DFT results

Ni5Sc9Ge8 [Immm]
functional: r²SCAN, with independent particles
film's extinction coefficient k at 365 nm: 2.23
film's refractive index n at 365 nm: 2.68

TaSc2C2 [C2/c]
functional: r²SCAN, with independent particles
film's extinction coefficient k at 365 nm: 1.75
film's refractive index n at 365 nm: 2.51

ZnLa2Sb4 [P-4m2]
functional: r²SCAN, with independent particles
film's extinction coefficient k at 365 nm: 2.74
film's refractive index n at 365 nm: 2.92

Nd5ZnSe4 [I4/m]
functional: r²SCAN, with independent particles
film's extinction coefficient k at 365 nm: 0.98
film's refractive index n at 365 nm: 1.88